First-principles data

CrPt3 (P63/mmc), (0001) surface, 11.2 Å film by DFT-HSE06 (remark: doubtful: the cells may be in different spin or electronic states, so their differences needn't come from the stated change) → magnetization M 0.8 μB per atom
Ta4VMo (P4/mmm), (101) surface, film thickness 12.1 Å by DFT-r2SCAN → work function Φ 3.8 eV
Ag4CuZn5 (P4/mmm), (110) surface, 6.3 Å film by HISS → calculated bandgap 0.0 eV
vysotskite (palladium sulfide), palladium-site molybdenum (site 3 of 3), 1/16 substitution by DFT (LDA) (remark: doubtful: it includes the strain energy of another functional's geometry) → energy of substitution 2.0 eV
Cd5HgS3Se3 (Cm) by DFT-HSE06 → unit-cell parameter a 15.72 Å, lattice parameter b 4.262 Å, lattice constant c 10.13 Å
Ti2CoGa (P4/mmm) by DFT-PBEsol → calculated bandgap 0.0 eV
TiAu2 (I4/mmm), Mg substituting for Ti, 1 in 9 by DFT-r2SCAN → electronic density of states near the Fermi level (within about 0.4 eV) 0.495 states/eV per atom, spin polarization near EF 25.70 %, net spin magnetization integrated over the cell 2.634 Bohr magnetons, max. atomic spin moment ms 0.581 Bohr magnetons
Sr2Pt4PdGa3 (P-4m2), neutral strontium vacancy, 30-site supercell by HSEsol → electronic density of states near the Fermi level (within about 0.4 eV) 0.306 states/eV per atom
Ni3InAl2 (P4/mmm), (110) surface, 4.1 Å film by GAM (remark: doubtful: it includes the strain energy of another functional's geometry) → surface energy per unit area 1.8 J/m2
MoReS4 (Pm), free-standing 2D crystal, 2-layer stack by HSE06+D3(BJ) (remark: doubtful) → conduction band minimum below the vacuum level 4.3 eV
CaPd2SiP (I4mm), (100) surface, film thickness 6.2 Å by DFT (LDA) → electronic density of states near the Fermi level (within about 0.2 eV) 0.508 states/eV per atom
CaMgC3 (Pmn2_1) by AM05 → hole effective mass (harmonic mean over directions) 1.349 m₀, modulus of rigidity (Hill average) 27.21 GPa, VRH Young's modulus 72.60 GPa, frequency of the highest optical mode at Γ in the computed cell 1766 1/cm, ν_VRH 0.334, longitudinal acoustic velocity (polycrystalline average) 6.883 km/s
La3Cu4Al4 (I-43m) by TM → calculated bandgap 0.0 eV
CaPtP (P6_3/mmc) by r2SCAN+SOC → electronic density of states near the Fermi level (within about 0.2 eV) 0.473 states/eV per atom
YInAl2 (P4/mmm) by HSEsol → volume 20 A^3/atom
Hf2S (dihafnium sulfide) (P6_3/mmc), sulfur-site carbon, 1/8 substitution by MACE-MPA-0 (machine-learned potential) → energy of substitution 2.6 eV